DFT results

According to optB88-vdW//rev-vdW-DF2, CH3 on the (0001) surface of ruthenium (remark: the same calculation in rev-vdW-DF2 missed its lab check) has an adsorption energy E_ads (negative = bound) of -2.33 eV and a formation energy (reference species: CH4(g), H2(g)) of 0.08 eV.
At the CCSD(T)-corrected RPA+rSE//r²SCAN+rVV10 level, acetic acid adsorbed on amorphous Si3N4 with 4.3 NH2 and 4.3 NH per nm² (coverage 0.86 × 10¹⁴ cm⁻², molecular state) (remark: not checked against measurements; one small patch, and a learned potential made the glass; the surface is metastable, as it has a lower form) shows an adsorption energy (negative if bound) of -0.84 eV.
According to RPBE-D3//r²SCAN+rVV10, SO2 on the bare p(2×2)-reconstructed Ge(100) surface with buckled dimers (coverage 0.78 × 10¹⁴ cm⁻², molecular state) (remark: the same calculation in r2SCAN+rVV10 missed its lab check) has an adsorption energy (negative if bound) of -0.95 eV.
At the ωB97M-V//r²SCAN+rVV10 level, HNMe2 adsorbed on Si(110), with one H on each top Si atom (coverage 0.80 per nm², intact) (remark: not checked against measurements) shows an adsorption energy (negative if bound) of -0.39 eV.